{"compound": "one N atom replacing one O atom in amorphous In-Ga-Zn oxide (In:Ga:Zn atomic ratio 2:3:1)", "system": "charge +1, as N bonded to an O, with O bonded to In at 2.14 Å, In at 2.21 Å, and N bonded to Ga at 1.89 Å, Ga at 1.95 Å, In at 2.23 Å", "method": "r²SCAN", "remark": "a learned potential made the glass", "d(O–N) [Å]": 1.498, "highest harmonic vibrational frequency of the defect atoms (host fixed) [cm⁻¹]": 843, "atoms-in-molecules (AIM) charge on that oxygen atom [e]": -0.87, "atoms-in-molecules (AIM) charge on that nitrogen atom [e]": -0.93}